Crystal & Symmetry & Case & Theory & Remark & Theoretical energy band gap [eV] & lab value \\
\hline
Ag$_{6}$SnSO$_{8}$ & #141 & +1% biaxial strain in the (110) plane & GAM & - & 0.00 & - \\
W$_{2}$CrTe$_{4}$Se$_{2}$ & #156 & - & N12-SX & - & 0.00 & - \\
Nd$_{2}$CuO$_{4}$ & #139 & at 6 GPa & HSE06 & doubtful & 0.00 & - \\
Bi$_{2}$O$_{2}$Te & #139 & +2.4% biaxial strain in the (100) plane & HSE06 & - & 0.00 & - \\
Rb$_{2}$LiRhF$_{6}$ & #225 & - & MGGAC & - & 3.23 & - \\
rhombohedral Al$_{4}$C$_{3}$ & - & +2.4% shear strain between [1-100] and [11-20] & LC-ωPBE & - & 7.08 & unstrained Al4C3 (R-3m): band gap 3.0 eV (approximate value) \\
In4N2PSb & Amm2 & - & HSE06 & - & 0.00 & - \\
ZnIn$_{2}$CdF$_{6}$ & #123 & at 3 GPa & vdW-DF-cx & - & 2.78 & - \\
LiAlSnSe4 & I-4 & - & r2SCAN0 & - & 3.61 & - \\
Cu$_{2}$CdGeSe$_{2}$Te$_{2}$ & #5 & -2.4% biaxial strain in the (010) plane, other dimensions held & mBJ & - & 0.66 & - \\
Y$_{2}$Sc$_{2}$O & #123 & at 8 GPa & HSE06 & - & 0.00 & - \\
Ba$_{2}$TaPbO$_{6}$ & #123 & - & HSE06 & - & 0.00 & - \\
Ni$_{5}$Cu$_{3}$ & #65 & - & r2SCAN & - & 0.00 & - \\
BaZnGa2Al & I-4m2 & - & TPSS & - & 0.00 & - \\
PdPbI6 & R-3m & +0.75% biaxial strain in the (0001) plane & HSE06 & - & 0.00 & - \\
InS & #139 & at 1 GPa & WC & - & 0.00 & InS (orthorhombic, Pnnm) at ambient pressure: band gap 1.9 eV \\
SrAlGeH & P3m1 & -1% biaxial strain in the (10-10) plane & HSE06@PBE & - & 1.16 & - \\
PtNi$_{4}$Al$_{5}$ & #83 & - & PBEsol & - & 0.00 & - \\
C$_{14}$H$_{8}$N$_{2}$Se$_{3}$ & #29 & at 2 GPa & HSE06+D3 & - & 1.90 & - \\
CuFeO$_{2}$ & #194 & spins up-down-up-down & LDA (VWN) & - & 0.00 & CuFeO2 (R-3m): band gap 1.5 eV (p-type) \\
CO$_{2}$-III & - & - & M11 & - & 13.65 & - \\
Fe$_{5}$Al$_{3}$ & #229 & +2% biaxial strain in the (001) plane, other dimensions held & r2SCAN & - & 0.00 & - \\
Tl2RuCl2Br4 & C2/m, monoclinic & -2.25% biaxial strain in the (010) plane & r2SCAN & - & 0.00 & - \\
Nb$_{4}$Mo$_{2}$Si$_{3}$Ge & #71 & - & HISS & - & 0.00 & - \\